Computed values

wurtzite aluminium nitride (space group P63mc), S–Ti defect pair (S_N–Ti_Al), charge +1, spin 1/2, about Cs symmetry, nucleus: Al with 4 N at 1.86 to 1.91 Å, 3.26 Å from the atom with the most spin, mean of 2 alike
functional: DD-PBE0 on HSE06 geometries
remark: the isotropic part lacks core polarization
a_iso(²⁷Al): 4.87 MHz
²⁷Al dipolar hyperfine coupling b (A∥ = a_iso + 2b): 0.76 MHz

the aqueous cleavage of the Si-N bond of Si(OH)3-NH2 (a cluster model of silicon nitride) by water (helped by H3PO4), 3 further explicit waters, etchant at 1 mol/L, associative path
functional: ωB97M-V/C-PCM//B3LYP-D4
remark: this method missed its lab check; the change with temperature is unreliable; another of the molecules may react from a side branch more easily; ωB97M-V's Si-N barriers are far below those from measured etch rates
log10 of the per-bond transition state theory rate in s⁻¹ at 80 °C in 1 M etchant: 7.0

parallel WSi2N4 bilayer sliding from AbBcBbA BcCaCcB to AbBcBbA CaAbAaC stacking, under a vertical pressure of 4 GPa, sites lettered from the bottom, anions in capitals
functional: rev-vdW-DF2
remark: not checked against measurements
FK-model line energy of a shear stacking boundary: 2.312 eV/nm
formation energy of a tensile domain wall within the FK model: 3.852 eV/nm
FK-model width of a tensile domain boundary: 8.38 nm

β-Si3N4(0001) with 6.0 NH2 and 6.0 NH per nm², reaction N-SiH2(NHtBu)* + NH2 → N-SiH(NHtBu)* + NH3 (hydrogen abstraction by a radical; following N-H* + SiH2(NHtBu)2 → N-SiH2(NHtBu)* + tBuNH2; the grafted Si is bonded to one NH of the surface), 1.50 nm² cell
functional: r2SCAN+rVV10
position of the slab's highest filled level on the vacuum scale prior to the reaction step: -4.35 eV
lowest unoccupied energy level of the starting slab with respect to vacuum: -0.59 eV
change in outward dipole moment per cell from the initial surface to the transition state: -0.15 e Å